Simulation summary

Ga4Te3Se (space group Pm), +1.5% shear strain between [100] and [010]; RS-DDH; calculated Eg (direct) 1.222 eV